The reaction [C6H6N]* + Ru(tmm)(CO)3 → [C6H6N]Ru(tmm)(CO)2* + CO (Ru(tmm)(CO)3 = tricarbonyl(trimethylenemethane)ruthenium) at a full inhibitor layer of aniline (bound by aniline + OH* → C6H6N* + H2O; 2.3 per nm²) on monoclinic ZrO<sub>2</sub>(-111), hydroxylated (4.5 bridging OH per nm²) (1.33 nm² cell, gas at 10 Pa) was studied in transition-state theory on ωB97M-V//r2SCAN+rVV10 (remark: not checked against measurements; an unconfirmed saddle; the separated products may be too high; with estimated vibrations), where its log10 of the net rate per site in s⁻¹, ignoring competing reactions (150 °C) equals -12.0, its log10 of the net rate per site in s⁻¹, ignoring competing reactions (250 °C) equals -9.8 and its log10 of the net rate per site in s⁻¹, ignoring competing reactions (350 °C) equals -8.3.

Within transition-state theory on optB88-vdW//r2SCAN+rVV10, the reaction C2H3O2* → C2H3O* + O* at a full inhibitor layer of acetic acid (bound by AcOH → C2H3O2* + ½ H2; 5.6 per nm²) on pristine TiN(100) (1.78 nm² cell) (remark: r2SCAN+rVV10 missed its lab check on layers' densities and losses; faster ways of decomposing weren't searched; the product can fall back, so it assumes a further step that takes 1 s; the products may lie far above their lowest places) is found to have a log10 of the net rate per site in s⁻¹, ignoring competing reactions (150 °C) of -23.0, a log10 of the net rate per site in s⁻¹, ignoring competing reactions (250 °C) of -18.6, a log10 of the net rate per site in s⁻¹, ignoring competing reactions (350 °C) of -15.6 and a log10 of the net rate per site in s⁻¹, ignoring competing reactions (450 °C) of -13.5.

The reaction [C4H7O]* + Ru(EtCp)2 → EtCp* + [C4H7O]Ru(EtCp)* (Ru(EtCp)2 = bis(ethylcyclopentadienyl)ruthenium) at a full inhibitor layer of butanal (bound by butanal → C4H7O* + ½ H2; 4.0 per nm²) on bare W(110) (1.48 nm² cell, gas at 10 Pa) was studied in transition-state theory on r2SCAN+rVV10 (remark: not checked against measurements; from a constrained structure, not a true saddle; the final products' energy is unknown; with estimated vibrations), where its log10 of the net rate per site in s⁻¹, ignoring competing reactions (150 °C) equals -57.6, its log10 of the net rate per site in s⁻¹, ignoring competing reactions (250 °C) equals -46.9 and its log10 of the net rate per site in s⁻¹, ignoring competing reactions (350 °C) equals -39.7.

The reaction O-H* + Ru(EtCp)2 → O-Ru(EtCp)* + EtCpH (Ru(EtCp)2 = bis(ethylcyclopentadienyl)ruthenium) at a full inhibitor layer of aniline (bound by aniline + OH* → C6H6N* + H2O; 4.2 per nm²) on amorphous HfO<sub>2</sub> with 6.7 OH/nm² (1.19 nm² cell, gas at 10 Pa) was studied in transition-state theory on r2SCAN+rVV10 (remark: not checked against measurements; from a constrained structure, not a true saddle; one patch of a glass that a learned potential made; the final products' energy is unknown; with estimated vibrations), where its log10 of the net rate per site in s⁻¹, ignoring competing reactions (150 °C) equals -57.7, its log10 of the net rate per site in s⁻¹, ignoring competing reactions (250 °C) equals -47.1 and its log10 of the net rate per site in s⁻¹, ignoring competing reactions (350 °C) equals -39.8.

Within transition-state theory on optB88-vdW//r2SCAN+rVV10, the reaction C-H* + RuO4 → C-(RuO4·H)* on model SiOCH: methylated a-SiO<sub>2</sub>, 2.8 Si-CH<sub>3</sub> nm⁻², 1.4 OH nm⁻² (1.45 nm² cell, gas at 10 Pa) (remark: r2SCAN+rVV10 missed its lab check on sticking probabilities; a lower, reacted state exists; one patch of a glass that a learned potential made; the slab may have a lower form) is found to have a log10 of the net rate per site in s⁻¹, ignoring competing reactions (150 °C) of -7.7, a log10 of the net rate per site in s⁻¹, ignoring competing reactions (250 °C) of -6.3, a log10 of the net rate per site in s⁻¹, ignoring competing reactions (350 °C) of -5.2 and a log10 of the net rate per site in s⁻¹, ignoring competing reactions (450 °C) of -5.2.

The reaction [C5H7O2]* + Ru(C6H6)(chd) → [C5H7O2]Ru(C6H6)* + chd (Ru(C6H6)(chd) = (benzene)(1,3-cyclohexadiene)ruthenium) at a full inhibitor layer of acetylacetone (enol) (bound by Hacac + NH2* → C5H7O2* + NH3; 3.4 per nm²) on amorphous Si<sub>3</sub>N<sub>4</sub>, surface groups: 4.3 NH<sub>2</sub>/nm² + 4.3 NH/nm² (1.16 nm² cell, gas at 10 Pa) was studied in transition-state theory on r2SCAN+rVV10 (remark: not checked against measurements; from a constrained structure, not a true saddle; its edge-sharing tetrahedra may be unusually reactive; one patch of a glass that a learned potential made; the products lie above the transition state; the slab has a lower form; with estimated vibrations), where its log10 of the net rate per site in s⁻¹, ignoring competing reactions (150 °C) equals -31.0, its log10 of the net rate per site in s⁻¹, ignoring competing reactions (250 °C) equals -24.8 and its log10 of the net rate per site in s⁻¹, ignoring competing reactions (350 °C) equals -20.5.

Within transition-state theory on r2SCAN+rVV10, the reaction MoOF4 → MoOF3* + F* on Cu<sub>2</sub>O(100) with 5.6 bridging OH/nm² (model of native copper oxide) (1.43 nm² cell, gas at 10 Pa) (remark: this method missed its lab check on sticking probabilities; a lower path may exist; an electron probably moves on adsorption; the product can fall back, so it assumes a further step that takes 1 s; with estimated vibrations) is found to have a log10 of the net rate per site in s⁻¹, ignoring competing reactions (150 °C) of -8.0, a log10 of the net rate per site in s⁻¹, ignoring competing reactions (250 °C) of -6.5, a log10 of the net rate per site in s⁻¹, ignoring competing reactions (350 °C) of -5.6 and a log10 of the net rate per site in s⁻¹, ignoring competing reactions (450 °C) of -6.0.

Within transition-state theory on r2SCAN+rVV10, the reaction Mo(NMe2)4 → C8H23MoN4* + H* (by C-H scission; Mo(NMe2)4 = tetrakis(dimethylamido)molybdenum) at a full inhibitor layer of acetylacetone (enol) (bound by Hacac → C5H7O2* + ½ H2; 3.3 per nm²) on bare Mo(110) (1.54 nm² cell, gas at 10 Pa) (remark: not checked against measurements; a product has no bond to the surface, and might desorb; an unconfirmed saddle; assumes that the H is carried off; with estimated vibrations) is found to have a log10 of the net rate per site in s⁻¹, ignoring competing reactions (150 °C) of -23.2, a log10 of the net rate per site in s⁻¹, ignoring competing reactions (250 °C) of -19.8 and a log10 of the net rate per site in s⁻¹, ignoring competing reactions (350 °C) of -17.5.